Calculated properties

Crystal; Case; Functional; Remark; Result
formation of Hacac* and Mo(acac)* from Mo(acac)2* and H* on Mo(321); Hacac: acetylacetone (enol), acac: acetylacetonate; rev-vdW-DF2; this method puts whole depositions too far uphill; reaction energy with each species adsorbed separately 0.52 eV
normal-density SiO2 continuous random network generated by bond switching; reaction Si-O + HF → Si-F + H-O of one molecule with one Si-O bond, one representative site, d(Si–O) = 1.61 Å, ∠Si–O–Si = 141°, attacked Si bound to 4 O, leaving O to 2 Si; PBE0-D3(BJ) on r²SCAN+rVV10 geometries; "the same calculation in r2SCAN+rVV10 missed its lab check on reaction energies; the glass is a bond-switching model"; net reaction energy E_rxn (reference: molecule in vacuum and empty glass matrix, negative values favorable) 0.33 eV
the reaction CH3C(CH2)C(CH2)CH2* → CH3C(CH)C(CH2)CH2* + H* on Al-terminated RuAl(100); -; optB88-vdW//rev-vdW-DF2; not checked against measurements; reaction energy with each species adsorbed separately 0.49 eV
the reaction CH3CH(CH3)NC* + O* → CH3CH(CH2)NC* + OH* on Ni(111); -; optB88-vdW//rev-vdW-DF2; not checked against measurements; reaction energy with each species adsorbed separately 0.63 eV
clean silicon (001) surface with a 2×1 reconstruction; "reaction SiH4(g) → SiH3* + H* (dissociative adsorption; SiH3 goes to the Ge atom and H to the Si atom) at neighbouring atoms of two dimers in one row (bare Si and bare Ge), in-plane supercell area 2.36 nm²"; HSE06-D3(BJ)//r²SCAN+rVV10; "not checked against measurements; a state with two lone dangling bonds may have a lower, spin-polarized form"; reaction energy from separated reactants to product -1.82 eV
the reaction cod* + O* → cyclo[CCH2CH2CHCHCH2CH2CH]* + OH* on Ir(111); cod: 1,5-cyclooctadiene; RPBE//rev-vdW-DF2; not checked against measurements; reaction energy with each species adsorbed separately -0.15 eV
reaction Pt(MeCp)(CH3)2* → Pt(MeCp)(CH3)* + CH3* on Si-terminated PtSi(011) (axes b < a < c); -; rev-vdW-DF2; this method puts whole depositions too far uphill; reaction energy with each species adsorbed separately -1.16 eV
reaction of Ru(OH)* with H* forming Ru* and H2O* on Ru(10-15); -; rev-vdW-DF2; this method puts whole depositions too far uphill; reaction energy with each species adsorbed separately 0.75 eV
clean Co(0001); "reaction Hacac → acac* + H* (by O-H scission; Hacac = acetylacetone (enol)), in-plane cell area 0.84 nm²"; RPBE//r²SCAN+rVV10; not checked against measurements; ΔE_rxn (separated reactants → adsorbed products) 0.54 eV
amorphous Si3N4 with 4.3×10¹⁴ cm⁻² NH2 and 4.3×10¹⁴ cm⁻² NH; "reaction [C2H3O2]* + HfCpCl3 → Cl* + [C2H3O2]Hf(C5H5)Cl2 (HfCpCl3 = trichloro(cyclopentadienyl)hafnium) at a full inhibitor layer of acetic acid (bound by AcOH + NH2* → C2H3O2* + NH3; 4.3 per nm²), in-plane cell area 1.16 nm²"; ωB97M-V//r²SCAN+rVV10; "not checked against measurements; its edge-sharing tetrahedra may be unusually reactive; one patch of a glass that a learned potential made; the slab has a lower form"; overall reaction energy, separated reactants to separated products 0.26 eV
dissociation of adsorbed CH2C(CH2)N into adsorbed CH2CN and CH2 on the Si-terminated CoSi2(111) surface; -; r²SCAN+rVV10//rev-vdW-DF2; not checked against measurements; reaction energy with each species adsorbed separately 0.73 eV
decomposition of adsorbed SiH2N(C(CH3)(NCH3))(CH3) to adsorbed N,N'-dimethylacetamidinate and adsorbed SiH2 over the Co/Si-terminated (100) surface of CoSi; Me-amd: N,N'-dimethylacetamidinate; r²SCAN+rVV10//rev-vdW-DF2; "not checked against measurements; the slab's lower magnetic state isn't used"; reaction energy with each species adsorbed separately -0.35 eV
surface reaction CH3CHO_ads → CH3CO_ads + H_ads on NiSi(111), Ni/Si termination; -; rev-vdW-DF2; not checked against measurements; reaction energy with each species adsorbed separately -0.13 eV
dissociation of Ta(CH3)(NH2)Cl2* into Ta(CH3)(NH)Cl2* and H* on N-terminated ε-TaN(10-11); -; rev-vdW-DF2; this method puts whole depositions too far uphill; reaction energy with each species adsorbed separately -1.24 eV
model of the native oxide film on cobalt, wurtzite CoO(0001) with bridging OH at a surface density of 5.7 nm⁻²; "reaction Ru(EtCp)2 → C14H17Ru* + H* (by C-H scission; Ru(EtCp)2 = bis(ethylcyclopentadienyl)ruthenium) at a full inhibitor layer of acetic acid (bound by AcOH + OH* → C2H3O2* + H2O; 5.7 per nm²), in-plane cell area 1.40 nm²"; HSE06-D3(BJ)//r²SCAN+rVV10; not checked against measurements; ΔE_rxn (separated reactants → adsorbed products) 2.12 eV
reaction Ti(CH3)(Cp)* → Ti(CH3)* + (Cp)* on Si-terminated C54-TiSi2(111); -; RPBE//rev-vdW-DF2; "this method puts whole depositions too far uphill; the surface itself rearranges"; reaction energy with each species adsorbed separately 0.40 eV
the reaction SiCl2OH* → SiClOH* + Cl* on Ru/Si-terminated CsCl-type RuSi(110); -; optB88-vdW//rev-vdW-DF2; not checked against measurements; reaction energy with each species adsorbed separately 0.48 eV
hydroxylated monoclinic HfO2(-111), with 2.3 terminal OH and 2.3 bridging OH per nm²; "reaction Hf(NMe2)4 → Hf(NMe2)3* + NMe2* (with further changes of bonds; Hf(NMe2)4 = tetrakis(dimethylamido)hafnium), 1.31 nm² cell"; ωB97M-V//r²SCAN+rVV10; "not checked against measurements; other bonds change too"; energy change from isolated reactants to adsorbed products, surface annealed -4.78 eV
H-covered GaN(0001), with one Si atom in the nearest like top site that isn't bonded to the site; reaction H* + H* → H2(g) (recombinative desorption) at two neighbouring top atoms (Ga-H and Ga-H), H-covered to 0.75 monolayer, 1.05 nm² periodic surface cell; ωB97M-V//r²SCAN+rVV10; "not checked against measurements; its electronic state is in doubt"; "E_rxn to fully separated products 2.54 eV; E_des of the gaseous product 0.43 eV"
ZrO2 with an amorphous structure; reaction Zr-O + NH3 → Zr-NH2 + H-O of one molecule with one Zr-O bond, single 2.02 Å bond picked for low TS energy, attacked Zr 6-fold coordinated by O, leaving O 3-fold coordinated by Zr with its other bonds at 130° and 132° to this one; PBE0-D3(BJ) on r²SCAN+rVV10 geometries; "the same calculation in r2SCAN+rVV10 missed its lab check on reaction energies; a learned potential made the glass; other bonds change too; the search is unsure in glasses with a metal; the attacked bond doesn't fully break"; net reaction energy E_rxn (reference: molecule in vacuum and empty glass matrix, negative values favorable) 0.33 eV
H atom transfer from adsorbed CH2CH to the Al-terminated Al3Ti(110) surface, leaving CH2C*; -; rev-vdW-DF2; not checked against measurements; reaction energy with each species adsorbed separately 0.01 eV
bond cleavage in CHC(CH)CH* yielding CHCCH* and CH* on a hexagonal MoSi2(10-11) surface terminated by Si atoms; -; rev-vdW-DF2; not checked against measurements; reaction energy with each species adsorbed separately 0.02 eV
the reaction SiBrCl3* → SiBrCl2* + Cl* on Si-terminated NbSi2(10-12); -; optB88-vdW//rev-vdW-DF2; not checked against measurements; reaction energy with each species adsorbed separately -1.18 eV
Si(111), with one H on each top Si atom; etch step (*Si)SiCl3 → *SiCl + SiCl2(g) (SiCl2 leaving), 1.15 nm² cell; HSE06-D3(BJ)//r²SCAN+rVV10; not checked against measurements; reaction energy with the products still adsorbed 1.72 eV